Ga3Al3P2Sb4 (P3m1), on the lattice of Ga3Al3P2As4 by DFT (LDA) => calculated band-gap energy 0.00 eV
PtGe2 (Fm-3m) by hybrid DFT (HSE06) => calculated band-gap energy 0.00 eV; vs measured: PtGe2 (Pnnm): band gap 0 eV (metallic, no gap)